Calculated properties

| crystal | space group | functional | result |
|---|---|---|---|
| rhombohedral CuFeF<sub>6</sub> | R-3, rhombohedral | r2SCAN+U | mean on-site force constant Φ<sub>ii</sub> of Cu 382 N/m; mean on-site force constant Φ<sub>ii</sub> of Fe 322 N/m; mean on-site force constant Φ<sub>ii</sub> of F 134 N/m |
| monoclinic Ba<sub>8</sub>In<sub>8</sub>O<sub>19</sub> | Cm, monoclinic | r2SCAN | maximum Pockels coefficient r<sub>max</sub> 3.63 pm/V; max. electro-optic FOM (n³r) 33.2 pm/V; highest n³r normalized by the relative permittivity in the field direction 1.69 pm/V |
| Zn3(AsO4)2·4H2O | P-1 | r2SCAN | ω<sub>max</sub> 3541 cm⁻¹; frequency of the highest longitudinal optical (LO) mode at the Γ point 3541 cm⁻¹; centroid of the phonon DOS 805 cm⁻¹; θ<sub>D</sub> (from mean phonon frequency) 1544 K; maximum phonon gap 1585 cm⁻¹; ZPE 149.6 meV/atom |
| TiGeMoO6 | P-31c | r2SCAN+U | average frequency weighted by the Ti partial VDOS 293 cm⁻¹; average frequency weighted by the Ge partial VDOS 267 cm⁻¹; average frequency weighted by the Mo partial VDOS 232 cm⁻¹; average frequency weighted by the O partial VDOS 458 cm⁻¹ |